Computed values

Crystal, Space group, System, Functional, Remark, Surface energy γ [J m⁻²]
(010) FrSeO₂F surface, P2₁/m, 13.2 Å film, BEEF-vdW, doubtful: it includes the strain energy of another functional's geometry, 0.2